Relaxed structures from a DFT study of interstitial Mo at the Frank partial of vacancy type in Si (Fd-3m)

They can include metastable forms and reference structures, such as a clean host or a free molecule. Learned potentials proposed many of the starting structures, and made any amorphous part.

The defect in the dipole's cell (MoSi616, charge +1, net moment 0.6 μB), relaxed in r2SCAN:
617
Lattice="21.269 -20.057 -2.2998 19.0102 20.057 1.6686 0 0 15.3992" pbc="T T T"
Si 31.86 -7.118 -0.566
Si 34.016 -6.066 -0.572
Si 34.005 -3.664 -0.581
Si 29.535 -3.215 -0.619
Si 36.243 -2.796 -0.594
Si 36.257 -0.4 -0.609
Si 29.707 -10.638 -0.456
Si 22.979 -13.396 -0.356
Si 23.01 -11.046 -0.365
Si 25.238 -10.186 -0.398
Si 25.269 -7.831 -0.405
Si 20.733 -7.298 -0.363
Si 27.453 -6.848 -0.446
Si 20.728 -4.99 -0.365
Si 27.476 -4.48 -0.434
Si 16.347 -4.163 -0.351
Si 22.928 -4.219 -0.378
Si 18.633 -1.136 -0.382
Si 18.412 -17.277 -0.313
Si 20.689 -16.528 -0.33
Si 20.723 -14.179 -0.33
Si 16.172 -13.309 -0.286
Si 16.189 -10.946 -0.285
Si 18.472 -10.336 -0.325
Si 18.493 -8.018 -0.338
Si 14.019 -6.865 -0.291
Si 14.038 -4.533 -0.332
Si 22.849 -1.932 -0.306
Si 11.756 -9.685 -0.185
Si 11.725 -7.301 -0.158
Si 24.982 -1.126 -0.236
Si 24.768 1.144 -0.222
Si 7.346 -6.041 -0.077
Si 26.997 1.515 -0.121
Si 7.38 -3.627 -0.037
Si 9.653 -2.881 -0.044
Si 0.55 0.39 0.042
Si 2.801 -0.383 0.056
Si 7.305 0.433 0.135
Si 9.544 -0.353 0.244
Si 30.756 0.468 1.098
Si 30.697 -4.008 1.297
Si 13.198 -1.364 1.264
Si 32.917 -0.451 1.295
Si 39.671 -0.382 1.325
Si 37.417 0.394 1.315
Si 30.719 -6.417 1.357
Si 32.846 -2.907 1.352
Si 15.478 -1.138 1.419
Si 30.535 3.031 1.423
Si 32.85 3.687 1.399
Si 32.902 6.107 1.429
Si 26.356 -13.283 1.535
Si 26.379 -10.912 1.52
Si 28.568 -9.933 1.473
Si 28.591 -7.556 1.463
Si 24.123 -7.142 1.527
Si 24.133 -4.803 1.531
Si 26.314 -3.825 1.496
Si 19.663 -1.916 1.548
Mo 28.46 0.34 1.532
Si 15.448 1.126 1.516
Si 28.543 7.395 1.513
Si 28.515 9.777 1.534
Si 21.84 -17.292 1.591
Si 24.102 -16.501 1.576
Si 17.305 -14.112 1.631
Si 24.123 -14.141 1.565
Si 19.584 -13.421 1.599
Si 19.614 -11.08 1.595
Si 21.868 -10.319 1.564
Si 15.112 -10.07 1.648
Si 21.895 -7.982 1.556
Si 15.11 -7.729 1.629
Si 17.402 -7.229 1.591
Si 17.426 -4.933 1.575
Si 19.647 -4.221 1.565
Si 12.966 -3.647 1.592
Si 26.447 -1.464 1.599
Si 21.815 -1.147 1.6
Si 21.699 1.156 1.632
Si 17.558 1.948 1.583
Si 23.954 4.201 1.631
Si 26.232 4.712 1.565
Si 19.557 5.006 1.648
Si 26.234 7.019 1.572
Si 21.778 8.046 1.639
Si 21.787 10.366 1.644
Si 24.066 11 1.611
Si 24.079 13.358 1.627
Si 12.836 -10.605 1.724
Si 23.838 1.918 1.709
Si 17.359 4.225 1.664
Si 12.773 4.404 1.733
Si 19.541 7.314 1.663
Si 14.984 7.797 1.709
Si 15.013 10.158 1.718
Si 17.238 11.039 1.686
Si 17.264 13.392 1.693
Si 19.519 14.186 1.669
Si 19.544 16.536 1.682
Si 21.817 17.293 1.669
Si 8.405 -6.976 1.833
Si 10.653 -6.352 1.794
Si 10.659 -3.937 1.839
Si 12.798 6.779 1.752
Si 10.562 10.545 1.761
Si 3.96 -3.545 1.918
Si 6.233 -2.8 1.905
Si 10.69 3.13 1.93
Si 6.219 3.645 1.936
Si 6.229 6.034 1.908
Si 8.412 7.022 1.872
Si 6.184 -0.39 2.035
Si 3.943 0.402 1.99
Si 3.98 2.793 1.951
Si 10.566 0.669 2.226
Si 28.863 -1.569 2.759
Si 12.617 -0.12 3.132
Si 27.114 1.661 3.059
Si 36.251 -2.789 3.249
Si 36.281 -0.392 3.233
Si 34.047 0.432 3.219
Si 31.852 -7.093 3.305
Si 34.016 -6.06 3.279
Si 29.475 -3.691 3.301
Si 34.018 -3.657 3.27
Si 33.995 2.854 3.311
Si 36.276 3.578 3.286
Si 29.703 -10.626 3.403
Si 27.4 -6.986 3.41
Si 27.342 -4.672 3.407
Si 16.482 -1.897 3.362
Si 14.237 1.58 3.435
Si 29.644 4.055 3.438
Si 29.629 6.459 3.43
Si 31.873 7.071 3.371
Si 18.411 -17.278 3.537
Si 20.686 -16.534 3.519
Si 20.716 -14.187 3.521
Si 22.971 -13.414 3.494
Si 22.993 -11.07 3.486
Si 18.489 -10.32 3.526
Si 25.217 -10.234 3.453
Si 18.508 -8.002 3.512
Si 25.22 -7.898 3.451
Si 20.749 -7.283 3.487
Si 20.752 -4.973 3.485
Si 14.039 -4.535 3.518
Si 16.347 -4.163 3.499
Si 22.958 -4.199 3.468
Si 22.924 -1.905 3.49
Si 18.629 -1.135 3.455
Si 25.085 -1.117 3.487
Si 18.568 1.165 3.512
Si 27.317 3.888 3.484
Si 25.163 7.812 3.532
Si 25.158 10.151 3.533
Si 27.436 10.697 3.474
Si 16.202 -13.28 3.568
Si 16.208 -10.924 3.567
Si 14.019 -6.866 3.559
Si 24.946 1.142 3.592
Si 20.713 1.937 3.561
Si 13.975 3.86 3.632
Si 20.655 4.245 3.566
Si 16.162 4.816 3.601
Si 22.87 4.971 3.552
Si 16.153 7.142 3.624
Si 22.881 7.272 3.56
Si 18.378 7.995 3.595
Si 18.391 10.328 3.605
Si 13.868 10.875 3.649
Si 20.643 11.102 3.577
Si 13.89 13.255 3.649
Si 20.667 13.441 3.587
Si 16.115 14.133 3.621
Si 22.943 14.151 3.561
Si 16.129 16.498 3.623
Si 18.388 17.298 3.609
Si 11.756 -9.689 3.669
Si 11.726 -7.304 3.695
Si 11.66 7.469 3.689
Si 11.696 9.856 3.688
Si 7.346 -6.04 3.773
Si 7.38 -3.627 3.813
Si 9.653 -2.881 3.806
Si 9.542 3.875 3.849
Si 9.552 6.302 3.8
Si 2.798 -0.381 3.903
Si 0.546 0.389 3.887
Si 7.356 2.867 3.866
Si 7.303 0.435 3.985
Si 28.974 0.376 4.01
Si 9.542 -0.352 4.094
Si 13.198 -1.366 5.113
Si 32.959 -0.4 5.128
Si 32.872 -2.86 5.184
Si 39.676 -0.381 5.175
Si 37.427 0.394 5.168
Si 28.568 -9.924 5.342
Si 28.596 -7.543 5.337
Si 30.722 -6.404 5.254
Si 30.741 -3.99 5.25
Si 15.479 -1.139 5.266
Si 32.931 3.75 5.272
Si 32.942 6.148 5.283
Si 21.838 -17.291 5.443
Si 24.101 -16.5 5.428
Si 24.123 -14.139 5.418
Si 26.355 -13.28 5.392
Si 19.611 -11.086 5.449
Si 26.38 -10.908 5.378
Si 21.863 -10.33 5.418
Si 21.881 -7.998 5.413
Si 17.403 -7.229 5.44
Si 24.105 -7.174 5.389
Si 17.43 -4.931 5.423
Si 24.106 -4.847 5.398
Si 19.653 -4.218 5.41
Si 26.299 -3.942 5.383
Si 12.965 -3.648 5.441
Si 19.681 -1.911 5.37
Si 21.842 -1.149 5.401
Si 30.85 0.622 5.356
Si 15.446 1.125 5.364
Si 17.555 1.947 5.428
Si 30.676 3.081 5.399
Si 26.261 6.94 5.448
Si 28.55 7.398 5.37
Si 28.513 9.779 5.385
Si 17.309 -14.116 5.487
Si 19.584 -13.425 5.454
Si 15.111 -10.073 5.5
Si 15.11 -7.731 5.48
Si 26.091 -1.645 5.516
Si 21.795 1.154 5.46
Si 23.96 1.912 5.522
Si 17.36 4.224 5.512
Si 23.953 4.193 5.469
Si 26.244 4.606 5.46
Si 19.559 5.006 5.495
Si 19.54 7.314 5.513
Si 21.777 8.045 5.489
Si 21.788 10.365 5.495
Si 17.236 11.041 5.535
Si 24.065 11.002 5.464
Si 17.262 13.394 5.541
Si 24.079 13.36 5.478
Si 19.517 14.188 5.517
Si 19.541 16.538 5.53
Si 21.815 17.295 5.517
Si 12.835 -10.614 5.578
Si 10.652 -6.353 5.644
Si 12.771 4.406 5.582
Si 12.796 6.782 5.601
Si 14.982 7.799 5.557
Si 15.01 10.159 5.567
Si 10.556 10.563 5.621
Si 8.404 -6.976 5.683
Si 10.658 -3.937 5.689
Si 8.409 7.03 5.727
Si 3.958 -3.542 5.766
Si 6.232 -2.797 5.754
Si 3.938 0.404 5.84
Si 3.978 2.795 5.802
Si 10.689 3.131 5.78
Si 6.217 3.647 5.788
Si 6.227 6.038 5.761
Si 6.181 -0.388 5.886
Si 27.854 -0.166 5.958
Si 10.566 0.669 6.076
Si 12.617 -0.122 6.981
Si 34.018 -6.058 7.127
Si 34.016 -3.655 7.112
Si 36.254 -2.791 7.1
Si 29.835 -0.745 7.064
Si 36.306 -0.396 7.095
Si 34.08 0.412 7.075
Si 36.293 3.575 7.147
Si 31.86 -7.106 7.177
Si 29.64 -3.207 7.163
Si 16.494 -1.896 7.203
Si 34.027 2.837 7.173
Si 31.869 7.059 7.229
Si 22.983 -13.394 7.347
Si 23.014 -11.043 7.339
Si 29.706 -10.632 7.261
Si 25.245 -10.18 7.308
Si 25.28 -7.821 7.306
Si 20.728 -7.303 7.341
Si 27.474 -6.827 7.272
Si 20.726 -4.995 7.338
Si 27.522 -4.447 7.288
Si 16.349 -4.162 7.346
Si 22.925 -4.226 7.327
Si 18.647 -1.137 7.289
Si 18.591 1.163 7.339
Si 14.233 1.579 7.281
Si 29.621 4.073 7.297
Si 29.615 6.47 7.292
Si 27.435 10.697 7.325
Si 18.422 -17.277 7.397
Si 20.695 -16.528 7.375
Si 20.726 -14.177 7.374
Si 16.174 -13.315 7.419
Si 16.189 -10.952 7.418
Si 18.471 -10.34 7.378
Si 18.489 -8.021 7.364
Si 14.019 -6.867 7.409
Si 14.04 -4.534 7.367
Si 22.766 -1.941 7.368
Si 24.876 -1.135 7.42
Si 20.743 1.932 7.374
Si 27.325 3.682 7.365
Si 20.658 4.239 7.409
Si 16.162 4.816 7.448
Si 22.873 4.96 7.398
Si 22.885 7.263 7.403
Si 25.167 7.8 7.373
Si 18.375 7.996 7.442
Si 25.16 10.142 7.377
Si 20.641 11.104 7.424
Si 20.665 13.443 7.435
Si 22.94 14.155 7.409
Si 11.753 -9.692 7.519
Si 11.726 -7.306 7.544
Si 24.911 1.139 7.486
Si 13.975 3.86 7.479
Si 16.152 7.143 7.472
Si 11.659 7.471 7.539
Si 11.695 9.858 7.541
Si 18.389 10.329 7.453
Si 13.868 10.876 7.499
Si 13.891 13.255 7.498
Si 16.115 14.135 7.47
Si 16.129 16.5 7.472
Si 18.388 17.299 7.458
Si 7.344 -6.037 7.621
Si 27.2 1.364 7.595
Si 7.379 -3.625 7.662
Si 9.652 -2.88 7.654
Si 0.542 0.39 7.743
Si 7.356 2.867 7.716
Si 9.542 3.876 7.699
Si 9.552 6.303 7.651
Si 2.795 -0.379 7.756
Si 7.302 0.435 7.835
Si 9.542 -0.352 7.944
Si 13.21 -1.367 8.96
Si 32.971 -0.429 8.985
Si 39.676 -0.381 9.036
Si 30.743 0.348 8.991
Si 37.427 0.394 9.036
Si 30.72 -6.371 9.102
Si 30.75 -3.948 9.086
Si 32.904 -2.875 9.052
Si 15.494 -1.14 9.112
Si 32.873 3.667 9.111
Si 32.909 6.089 9.135
Si 26.357 -13.273 9.241
Si 26.385 -10.899 9.227
Si 28.568 -9.911 9.188
Si 28.607 -7.524 9.185
Si 24.115 -7.149 9.233
Si 24.121 -4.82 9.241
Si 26.311 -3.872 9.218
Si 19.625 -1.921 9.242
Si 15.454 1.124 9.2
Si 30.606 2.922 9.151
Si 28.54 7.397 9.225
Si 28.509 9.778 9.24
Si 21.843 -17.291 9.296
Si 24.104 -16.497 9.28
Si 17.3 -14.124 9.336
Si 24.127 -14.136 9.269
Si 19.579 -13.426 9.303
Si 19.61 -11.087 9.298
Si 21.864 -10.323 9.267
Si 15.1 -10.086 9.349
Si 21.888 -7.99 9.26
Si 15.1 -7.742 9.33
Si 17.391 -7.239 9.291
Si 17.417 -4.941 9.274
Si 19.636 -4.227 9.263
Si 12.966 -3.647 9.29
Si 21.768 -1.152 9.291
Si 21.729 1.15 9.32
Si 17.564 1.944 9.258
Si 23.945 4.187 9.322
Si 26.244 4.584 9.284
Si 19.557 5.003 9.338
Si 26.255 6.923 9.283
Si 21.777 8.042 9.331
Si 21.787 10.363 9.34
Si 24.063 11.003 9.304
Si 24.077 13.361 9.323
Si 12.825 -10.63 9.426
Si 26.09 -1.574 9.351
Si 23.878 1.908 9.385
Si 17.36 4.221 9.357
Si 12.773 4.405 9.43
Si 12.797 6.78 9.449
Si 19.54 7.312 9.357
Si 14.983 7.799 9.406
Si 15.011 10.159 9.416
Si 17.236 11.042 9.384
Si 17.262 13.395 9.39
Si 19.516 14.189 9.366
Si 19.54 16.539 9.38
Si 21.814 17.297 9.367
Si 8.402 -6.971 9.531
Si 10.652 -6.351 9.492
Si 10.659 -3.936 9.537
Si 10.561 10.555 9.481
Si 3.956 -3.542 9.615
Si 6.231 -2.798 9.604
Si 27.71 0.135 9.614
Si 10.691 3.13 9.629
Si 6.217 3.646 9.639
Si 6.228 6.036 9.614
Si 8.411 7.026 9.58
Si 6.181 -0.388 9.736
Si 3.938 0.403 9.692
Si 3.978 2.794 9.653
Si 10.572 0.667 9.924
Si 29.65 -0.686 10.791
Si 12.625 -0.12 10.826
Si 34.034 0.4 10.946
Si 31.862 -7.101 11.014
Si 34.024 -6.061 10.981
Si 34.033 -3.662 10.975
Si 29.574 -3.171 10.974
Si 36.261 -2.793 10.957
Si 36.278 -0.397 10.956
Si 34.001 2.82 11.023
Si 36.275 3.567 10.995
Si 29.708 -10.628 11.103
Si 27.466 -6.821 11.113
Si 27.5 -4.443 11.123
Si 16.481 -1.898 11.067
Si 14.247 1.578 11.125
Si 29.602 3.994 11.093
Si 29.61 6.418 11.12
Si 31.855 7.037 11.073
Si 18.413 -17.279 11.243
Si 20.69 -16.528 11.223
Si 20.724 -14.178 11.222
Si 22.981 -13.393 11.195
Si 23.014 -11.042 11.186
Si 18.467 -10.343 11.226
Si 25.243 -10.176 11.155
Si 18.488 -8.024 11.212
Si 25.277 -7.817 11.15
Si 20.728 -7.303 11.187
Si 20.726 -4.995 11.185
Si 14.035 -4.537 11.217
Si 16.342 -4.166 11.198
Si 22.927 -4.223 11.171
Si 22.773 -1.94 11.223
Si 18.628 -1.138 11.168
Si 18.551 1.162 11.192
Si 20.691 1.936 11.229
Si 27.291 3.716 11.219
Si 22.861 4.964 11.247
Si 25.157 7.807 11.202
Si 25.155 10.148 11.215
Si 27.43 10.703 11.172
Si 16.163 -13.321 11.266
Si 16.184 -10.957 11.266
Si 14.015 -6.87 11.259
Si 24.881 -1.118 11.272
Si 24.834 1.151 11.348
Si 13.979 3.857 11.327
Si 20.646 4.244 11.259
Si 16.165 4.814 11.296
Si 16.155 7.141 11.32
Si 22.876 7.266 11.251
Si 18.378 7.994 11.289
Si 18.391 10.328 11.301
Si 13.87 10.876 11.348
Si 20.642 11.102 11.272
Si 13.893 13.256 11.348
Si 20.665 13.442 11.284
Si 16.117 14.134 11.322
Si 22.94 14.156 11.256
Si 16.13 16.498 11.324
Si 18.389 17.299 11.31
Si 11.75 -9.694 11.365
Si 11.722 -7.308 11.392
Si 27.107 1.419 11.436
Si 11.664 7.464 11.39
Si 11.702 9.848 11.395
Si 7.345 -6.038 11.472
Si 7.38 -3.625 11.512
Si 9.653 -2.88 11.504
Si 9.544 3.872 11.549
Si 9.556 6.298 11.502
Si 2.798 -0.382 11.609
Si 0.547 0.389 11.597
Si 7.357 2.865 11.566
Si 7.305 0.434 11.684
Si 9.544 -0.352 11.792
Si 13.2 -1.363 12.813
Si 32.849 -0.437 12.829
Si 30.564 0.34 12.83
Si 30.712 -6.367 12.926
Si 30.72 -3.942 12.89
Si 32.875 -2.882 12.892
Si 39.672 -0.383 12.886
Si 37.419 0.392 12.882
Si 28.567 -9.912 13.029
Si 28.603 -7.526 13.023
Si 15.48 -1.138 12.971
Si 30.56 2.917 13
Si 32.842 3.654 12.957
Si 32.895 6.08 12.984
Si 28.534 7.393 13.049
Si 21.842 -17.291 13.142
Si 24.103 -16.497 13.127
Si 24.127 -14.136 13.116
Si 26.357 -13.274 13.087
Si 19.609 -11.087 13.145
Si 26.384 -10.9 13.072
Si 21.864 -10.322 13.114
Si 21.888 -7.988 13.107
Si 17.394 -7.236 13.14
Si 24.114 -7.145 13.079
Si 17.418 -4.939 13.123
Si 24.12 -4.813 13.088
Si 19.638 -4.225 13.113
Si 26.309 -3.863 13.062
Si 12.965 -3.645 13.14
Si 19.654 -1.919 13.105
Si 15.446 1.126 13.06
Si 17.555 1.947 13.122
Si 26.214 4.643 13.119
Si 26.238 6.965 13.119
Si 28.507 9.775 13.077
Si 24.062 11.008 13.148
Si 17.297 -14.124 13.182
Si 19.577 -13.427 13.15
Si 15.101 -10.082 13.196
Si 15.102 -7.739 13.178
Si 26.109 -1.555 13.193
Si 21.806 -1.15 13.164
Si 21.679 1.151 13.165
Si 23.811 1.918 13.24
Si 17.359 4.225 13.211
Si 23.928 4.197 13.174
Si 19.557 5.007 13.193
Si 19.538 7.314 13.209
Si 21.775 8.044 13.184
Si 21.786 10.365 13.19
Si 17.239 11.039 13.234
Si 17.264 13.392 13.241
Si 24.077 13.364 13.17
Si 19.518 14.187 13.217
Si 19.539 16.537 13.232
Si 21.814 17.293 13.219
Si 12.825 -10.623 13.273
Si 10.652 -6.351 13.341
Si 12.776 4.398 13.279
Si 12.803 6.772 13.298
Si 14.986 7.796 13.256
Si 15.014 10.158 13.265
Si 10.563 10.558 13.324
Si 8.405 -6.976 13.381
Si 10.658 -3.936 13.387
Si 27.623 0.256 13.442
Si 8.412 7.029 13.426
Si 3.959 -3.546 13.466
Si 6.232 -2.799 13.454
Si 3.943 0.403 13.541
Si 3.981 2.794 13.503
Si 10.692 3.127 13.478
Si 6.22 3.647 13.488
Si 6.23 6.038 13.461
Si 6.184 -0.39 13.585
Si 10.568 0.667 13.774
Si 29.434 -0.755 14.688
Si 12.619 -0.119 14.682
Si 34.002 0.397 14.759
Si 36.267 3.567 14.841
Si 16.484 -1.896 14.916
Si 33.987 2.822 14.866
Si 29.562 4.049 14.914
Si 31.848 7.046 14.917
Si 14.241 1.579 14.984
Si 27.248 3.791 15.04
Si 29.595 6.45 14.956
Si 25.152 7.835 15.048
Si 27.434 10.696 15.02
Si 18.553 1.165 15.054
Si 20.693 1.94 15.097
Si 20.65 4.248 15.115
Si 16.163 4.815 15.149
Si 22.867 4.969 15.109
Si 22.876 7.273 15.105
Si 18.378 7.994 15.143
Si 25.152 10.167 15.064
Si 20.643 11.102 15.124
Si 20.667 13.441 15.135
Si 22.942 14.15 15.109
Si 13.977 3.859 15.181
Si 16.154 7.142 15.173
Si 11.666 7.459 15.235
Si 11.705 9.842 15.234
Si 18.391 10.328 15.153
Si 13.872 10.872 15.199
Si 13.896 13.251 15.199
Si 16.119 14.131 15.173
Si 16.131 16.496 15.179
Si 18.389 17.297 15.164
Si 9.557 6.296 15.347
Si 7.358 2.864 15.414
Si 9.545 3.871 15.397
